Calculated properties

r2SCAN+rVV10 run on C22H20F12HgN4P2 (P-1) finished: volume = 9.6 A^3/atom
DFT (r2SCAN) run on Zn2GaAl6 (C2/m) finished: interband imaginary permittivity ε″ at 3 eV = 5.6, interband imaginary permittivity ε″ at 5 eV = 1.3
DFT (r2SCAN) run on Ag5Al2 (C2/m) finished: E_f = -0.03 eV per atom
hybrid DFT (HSE06) run on AgHfVO5 (C2/c) finished: theoretical smallest direct gap = 3.58 eV, theoretical band gap including spin-orbit coupling = 3.44 eV, theoretical direct gap Eg,dir with spin-orbit coupling included = 3.53 eV